First-principles data

HSE06-D3(BJ)//r2SCAN+rVV10 gives the etch reaction MnCl2(s) + 2 CH3SH(g) → Mn(SCH3)2(g) + 2 HCl(g) of solid MnCl$_{2}$ in R-3m (remark: only r2SCAN+rVV10 has a lab check's verdict) a net reaction energy per atom removed of 3.88 eV.